Computed values

HSE06 predicts that P on Si's site next to P on Si's site in α-quartz SiO2 [P3221] (remark: the host may rearrange around P_Si–P_Si(0)) has an association energy (positive = bound) for neutral pair from neutral constituents of 3.07 eV. HSE06 gives monoclinic Al1 O9 V3 (10-1) [No. 15] (top layer O, then O, from the bulk band edges) a CBM depth below vacuum of 6.2 eV. r2SCAN with HSE06 band edges gives a S_O center in trigonal I6 Li2 O18 Pt1 [No. 143] (3d position, fractional coordinates 0.53, 0.39, 0.32, host decomposition products as atomic reservoirs) (remark: further charges may be stable) a formation energy in the +2 charge state with the Fermi level at the valence band maximum of 4.72 eV, a formation energy in the +1 charge state with the Fermi level at the valence band maximum of 6.41 eV and a formation energy in the 0 charge state with the Fermi level at the valence band maximum of 8.04 eV. r²SCAN gives orthorhombic Mn3 Pd5 (221) [No. 65] (top layer Mn3 Pd5, then Mn3 Pd5) a mean tensile surface stress (τ11 + τ22)/2 of 1.2 N/m. r²SCAN gives cubic Co3 Fe1 S4 (111) [No. 215] (top layer 3 Co, then 4 S) a work function of 5.3 eV. HSE06 predicts that monoclinic Mn2 Mo1 P12 (20-1) [No. 15] (top layer P, then P, P and P, from the bulk band edges) has a CBM depth below vacuum of 5.1 eV. HSE06 gives migration of the aluminum interstitial in ordered ferroelectric HfZrO4 [No. 7] (3+ charge state) a migration energy along [1 0 0] of 2.36 eV. r²SCAN gives F on O's site next to Ti on Mg's site in MgO [Fm-3m] (remark: at or just beyond a band edge in HSE06) a (0/−) thermodynamic transition level above the valence band edge of 6.11 eV. r2SCAN with HSE06 band edges gives a V_Zn center in monoclinic Cd1 S3 Zn2 [No. 9] (4a site, fractional coordinates 0.0, 0.25, 0.5, growth limit where the defect forms most readily) a formation energy in the -2 charge state with the Fermi level at the valence band maximum of 4.45 eV. HSE06 predicts that triclinic Cu2C3N3H5I2 (-111) [No. 2] (top layer H, then N, from the bulk band edges) has a CBM depth below vacuum of 2.7 eV. r2SCAN with HSE06 band edges gives a V_As center in orthorhombic As1 Cd1 Na1 [No. 62] (at the chemical potential limit most favorable to the defect) an energy of defect formation with the Fermi level at the gap centre of 0.99 eV. r2SCAN with HSE06 band edges gives a Na_Ge center in zinc-blende GeSi (remark: further charges may be stable) a number of unpaired electrons in the -1 charge state of 0.00 and a number of unpaired electrons in the -2 charge state of 1. r²SCAN predicts that orthorhombic O5 Si1 Zn2 (100) [No. 44] (top layer 2 Zn, then 2 O) has a γ_surf of 1.0 J/m2. r²SCAN gives a neutral Ge vacancy in Be2Ge2As3P [C2] (Ge-rich) (remark: ends as As on Ge's site beside a vacancy of As) a formation energy E_f of 2.3 eV. HSE06 predicts that orthorhombic Mn1 Na5 O4 (010) [No. 31] (top layer 2 Na, then Na, from the bulk band edges) has an ionization energy of 3.3 eV. r²SCAN gives Te on P's site in zinc-blende GaP [F-43m] (remark: the host may rearrange around Te_P(-1); at or just beyond a band edge in HSE06) a (+/−) thermodynamic transition level above the valence band edge of 2.00 eV. r²SCAN predicts that tetragonal Si1 Zr3 (100) [No. 86] (top layer Zr, then Si and Zr) has a mean tensile surface stress (τ11 + τ22)/2 of 1.5 N/m. r²SCAN gives the (-112) surface of TiSn4O10 [P-1] (ending in 5 O over Ti2Sn8O10, from the bulk band edges) a CBM depth below vacuum of 5.5 eV. r2SCAN+rVV10 gives a neutral V_Ge center in trigonal Ge2 Te3 [No. 162] (lattice site 2e, (x, y, z) = (0, 0, 0.17), at the Ge-rich chemical potential) a formation energy E_f of 1.4 eV. r2SCAN with HSE06 band edges predicts that Yb on Ag's site in AgNb3O8 [Ibam] (in equilibrium with the phases into which the crystal would decompose) (remark: further charges may be stable) has a formation energy in the +1 charge state with the Fermi level at the valence band maximum of -0.37 eV. DD-RSH-CAM gives a N_O center in monoclinic Cl1 Dy1 Mo1 O4 [No. 12] (on the 8j site with fractional coordinates 0.2, 0.31, 0.15) (remark: 4f levels left out) a (+/−) thermodynamic transition level above the valence band edge of 2.41 eV and a (+/−) thermodynamic transition level below the conduction band edge of 2.83 eV. r2SCAN with HSE06 band edges gives an As_O center in sinoite (Si2ON2) a number of unpaired electrons in the +3 charge state of 0.00, a number of unpaired electrons in the +2 charge state of 1, a number of unpaired electrons in the 0 charge state of 1 and a number of unpaired electrons in the -1 charge state of 0.00. HSE06 gives Hf on Zr's site next to N on O's site in monoclinic ZrO2 [P21/c] (remark: Hf_Zr–N_O(+5) may not be converged) a (5+/4+) thermodynamic transition level above the valence band edge of 0.86 eV and a (5+/4+) thermodynamic transition level below the conduction band edge of 4.35 eV. r2SCAN with HSE06 band edges gives Cr on Ga's site in GaAlO3 [R32] (remark: further charges may be stable) a zero-phonon transition energy for electron capture by the q = +1 defect of 4.17 eV, a structural relaxation energy after a defect of charge +1 captures an electron of 1.08 eV, an average phonon energy for electron capture in charge state +1 of 85 meV, a lower bound to the Huang-Rhys S factor for electron capture at a centre in charge state +1 of 12.8, a classical barrier height Eb for radiationless electron capture at defect charge +1 of 2.20 eV and a luminescence peak if a centre of charge +1 captures an electron radiatively of 3.09 eV.